At the G0W0@r²SCAN level, zinc blende boron antimonide (at the r2SCAN geometry) shows a theoretical VBM–CBM gap of 1.31 eV.
At the rVV10 level, spinel zinc cobaltite shows a ΔHf of -1.41 eV/atom.